Calculated properties

r²SCAN+rVV10 predicts that one Y atom on free-standing pristine monolayer 1T-PtSe2 (at its deepest site) has a distance from the sheet's mid-plane of 0.69 Å, a Bader charge of Y of 1.91 e, a Hirshfeld moment of Y of 0.01 μB, a net spin moment of 1 μB, a shortest Y-Pt distance of 2.60 Å and a shortest Y-Se distance of 2.72 Å. PBEsol at r²SCAN's lattice predicts that a carbon–arsenic defect pair (CSi–AsSi) in 4H-silicon carbide (4H polytype, charge +1, C1 symmetry, local vibrational mode: the highest of 6 found about its light atoms, mostly of atoms other than the defect's C, in a phonon gap) (remark: its lab check passed, but had no case like this; the defect has a further local mode, which wasn't calculated) has a harmonic wavenumber of 712 cm-1. PBE0-D3(BJ)/SMD//B3LYP-D4 with 12 explicit outer waters predicts that ligand exchange between [WO4]²⁻ and H2O2 in water (yielding [WO3(O2)]²⁻ + H2O) (ligand, in any protonation state: peroxide) (remark: not checked against measurements, and ωB97M-V/SMD's mean absolute error on binding constants is 1.8 log units) has a log10 of the equilibrium constant at 25 °C of 1.0. r2SCAN predicts that InAuY (space group No. 189) (r²SCAN geometry) has a ballistic conductance per area (across the (0001) plane) of 0.504 ×10¹⁵ S/m², a ballistic conductance per area (across the (10-10) plane) of 0.150 ×10¹⁵ S/m², a ballistic conductance per area (across the (11-20) plane) of 0.146 ×10¹⁵ S/m² and a ballistic conductance per area (across the (10-11) plane) of 0.454 ×10¹⁵ S/m². optB88-vdW//rev-vdW-DF2 predicts that the reaction SiCl2CH3* → SiClCH3* + Cl* on Si-terminated CoSi2(111) (remark: not checked against measurements) has a reaction energy (each species adsorbed separately) of 0.09 eV. HSE06 ΔSCF on r²SCAN+rVV10 geometries gives a C atom (in C3H7Cl2Si; bonded to 3 H and C) of reacted Si(nPr)Cl3 (split into C3H7Cl2Si (on O) and Cl (on Hf)) on OH-terminated amorphous HfO2 (6.7 OH nm⁻²) (areal coverage of 0.84 per square nanometer) (remark: not checked against measurements; one small patch, and a learned potential made the glass; other products may be lower) a core-level C 1s binding-energy shift (relative to C bonded to 3 H and C in gaseous Si(nPr)Cl3) of -1.26 eV. rev-vdW-DF2 gives O2 on the clean Ti-terminated TiN(111) surface (coverage 1.08 per nm², reacted: split into 2 × O (on Ti), 1 O-O bond opened) (remark: the same calculation in r2SCAN+rVV10 missed its lab check) a reactive adsorption energy from the gas (negative if exothermic) of -11.37 eV. scalar-relativistic LDA gives an isolated pair of neutral O and Sn atoms (lowest electronic state found, relative to the separate atoms) (remark: not checked against measurements) an interaction energy (1.1 Å apart) of 35.08 eV, an interaction energy (1.2 Å apart) of 17.79 eV, an interaction energy (1.3 Å apart) of 6.846 eV, an interaction energy (1.4 Å apart) of 0.150 eV, an interaction energy (1.5 Å apart) of -3.775 eV and an interaction energy (1.6 Å apart) of -5.926 eV. r²SCAN-D4//ωB97X-D3(BJ) gives dissociative ionization of gas-phase SnBrI by electron impact to give SnBr⁺ + I + 2e⁻ (remark: not checked against measurements) a thermochemical threshold energy at 0 K of 9.89 eV. transition-state theory on optB88-vdW//r²SCAN+rVV10 gives the reaction O-[C5H13O2Si]* + Hf(NMe2)4 → O-Hf(NMe2)3* + [C5H13O2Si]NMe2 (Hf(NMe2)4 = tetrakis(dimethylamido)hafnium) at a full inhibitor layer of trimethoxy(propyl)silane (bound by Si(nPr)(OMe)3 + H* → SiC5H13O2* + CH4O; 2.0 per nm²) on amorphous TiO2 with 4.1 OH per nm² (1.46 nm² cell, gas at 10 Pa) (remark: not checked against measurements; from a constrained structure, not a true saddle; one patch of a glass that a learned potential made; with estimated vibrations) a log10 of the rate constant of the reaction from the adsorbed state in s⁻¹ (250 °C) of 0.1. r²SCAN+rVV10 predicts that Zr(NEtMe)4 adsorbed on bare Cu2O(111) (adsorbed without dissociation, 0.81/nm²) (remark: not checked against measurements; the surface is metastable, as it has a lower form) has an adsorption energy (negative if bound) of -3.37 eV. harmonic transition-state theory on optB88-vdW//rev-vdW-DF2 predicts that the reaction CH3C(CH)NCHCHNC(CH2)CH3* → CH3C(CH)NCHCHNC(CH)CH3* + H* on Al/Ni-terminated NiAl(110) (remark: the same calculation in rev-vdW-DF2 missed its lab check on barriers) has a log10 of the forward rate constant in s⁻¹ (200 °C) of 9.5, a log10 of the forward rate constant in s⁻¹ (300 °C) of 10.1, a log10 of the forward rate constant in s⁻¹ (400 °C) of 10.6 and a log10 of the backward rate constant in s⁻¹ (300 °C, per site at unit coverages) of 8.3.